{"compound": "Cu2SiS2Se", "space_group": "Imm2", "system": "(010) surface, 16.5 Å film", "method": "hybrid DFT (HSE06)", "theoretical minimum direct band gap [eV]": 1.449}
{"compound": "InAl2N3", "space_group": "#44", "system": "(100)-oriented surface, 9.6 Å film", "method": "hybrid DFT (HSE06)", "theoretical minimum direct band gap [eV]": 2.768}
{"compound": "Na2Tl3Br5", "system": "(100)-oriented film, about 13 Å thick (on the ordered crystal's own axes)", "method": "HSE12+SOC", "theoretical minimum direct band gap [eV]": 3.609}
{"compound": "In2Ti2O7", "space_group": "#12", "method": "DFT (r2SCAN)", "theoretical minimum direct band gap [eV]": 3.780}
{"compound": "Ag2HgGeTe4", "space_group": "#121", "system": "(100)-oriented surface, 12.7 Å film", "method": "HSE12s", "theoretical minimum direct band gap [eV]": 1.198}
{"compound": "Na5BrI4", "space_group": "#139", "system": "(100)-oriented surface, 9.0 Å film", "method": "DFT (LDA)", "theoretical minimum direct band gap [eV]": 2.938}
{"compound": "Cs2Cd2SPo2", "space_group": "#12", "method": "r2SCAN+rVV10", "theoretical minimum direct band gap [eV]": 1.394}
{"compound": "HgPb2Br4", "space_group": "#12", "system": "(001)-oriented surface, 7.2 Å film", "method": "hybrid DFT (HSE06)", "theoretical minimum direct band gap [eV]": 2.272}
{"compound": "InSeO3F", "space_group": "P21/m", "system": "(100) surface, 8.4 Å film", "method": "HSE03", "theoretical minimum direct band gap [eV]": 4.000}
{"compound": "Sr4SSe3", "space_group": "P2/c", "method": "DFT (r2SCAN)", "theoretical minimum direct band gap [eV]": 2.701}
{"compound": "USeO5", "space_group": "#11", "method": "HISS", "theoretical minimum direct band gap [eV]": 5.208, "mh* (harmonic average over directions) [m_0]": 3.061}
{"compound": "Cd3S2Te", "space_group": "#44", "system": "(010)-oriented surface, 19.3 Å film", "method": "MGGAC", "theoretical minimum direct band gap [eV]": 1.772}
{"compound": "SrMg2Sn2", "space_group": "P4/nmm", "system": "(100) surface, 7.1 Å film", "method": "HISS+SOC", "theoretical minimum direct band gap [eV]": 0.566}
{"compound": "RhPSe", "space_group": "#198", "method": "DFT-PBEsol", "theoretical minimum direct band gap [eV]": 1.448}
{"compound": "MgHg2Zn2Te5", "space_group": "#119", "system": "(100)-oriented surface, 6.7 Å film", "method": "hybrid DFT (HSE06)", "theoretical minimum direct band gap [eV]": 1.662}
{"compound": "In2Te3", "space_group": "#1", "system": "atomically thin sheet, 2 layers", "method": "HSE06+D3(BJ)", "theoretical minimum direct band gap [eV]": 0.957, "measured": "bulk In2Te3 (F-43m): smallest direct gap = 1.14 eV (298 K)"}
{"compound": "BaMg2S3", "space_group": "#71", "method": "DFT-PBEsol", "theoretical minimum direct band gap [eV]": 2.134}
{"compound": "HgGa4As4S", "space_group": "#160", "method": "r2SCAN+rVV10", "theoretical minimum direct band gap [eV]": 0.625}
{"compound": "CsHgBrI2", "space_group": "P21/m", "system": "(110) surface, 10.2 Å film", "method": "HISS", "theoretical minimum direct band gap [eV]": 4.025}
{"compound": "KScTi2O6", "space_group": "#15", "method": "HISS", "theoretical minimum direct band gap [eV]": 5.873}
{"compound": "Hg2ZnSTe2", "space_group": "#156", "system": "(11-20)-oriented surface, 8.7 Å film", "method": "hybrid DFT (HSE06)", "theoretical minimum direct band gap [eV]": 1.702}
{"compound": "InAlBP3", "space_group": "Imm2", "system": "(010) surface, 9.2 Å film", "method": "HSEsol", "remark": "doubtful: the gap is so narrow that the bands may be crossed or inverted", "theoretical minimum direct band gap [eV]": 0.997}
{"compound": "LaTlSeTe", "space_group": "#160", "method": "evGW0@PBEsol", "theoretical minimum direct band gap [eV]": 2.572}
{"compound": "PbSnTe2", "space_group": "#38", "system": "atomically thin sheet, 2 layers", "method": "DFT-PBEsol", "theoretical minimum direct band gap [eV]": 0.633}
{"compound": "LaI3", "space_group": "#63", "method": "r2SCAN+D4", "theoretical minimum direct band gap [eV]": 2.464}
{"compound": "SrInClBr2", "space_group": "#11", "system": "(010)-oriented surface, 7.1 Å film", "method": "TASK", "theoretical minimum direct band gap [eV]": 5.024}
{"compound": "InAl2Sb3", "space_group": "Cc", "method": "HLE17", "theoretical minimum direct band gap [eV]": 0.917}
{"compound": "CsYbS2", "space_group": "#166", "system": "(11-20)-oriented surface, 7.9 Å film", "method": "hybrid DFT (HSE06)", "remark": "4f levels left out", "theoretical minimum direct band gap [eV]": 3.405}
{"compound": "HfSn2S4Se2", "space_group": "#12", "system": "atomically thin sheet, 3 layers", "method": "r2SCAN+rVV10", "theoretical minimum direct band gap [eV]": 1.100}
{"compound": "Cd2Zn3S2Se3", "space_group": "Imm2", "system": "(100) surface, 4.0 Å film", "method": "DFT (LDA)", "theoretical minimum direct band gap [eV]": 2.093}
{"compound": "HfFe2Ge", "space_group": "#225", "method": "hybrid DFT (HSE06)", "theoretical minimum direct band gap [eV]": 1.746}
{"compound": "KCuO2", "system": "(100) film, about 9 Å thick, with Na for the outermost K", "method": "hybrid DFT (HSE06)", "theoretical minimum direct band gap [eV]": 2.754}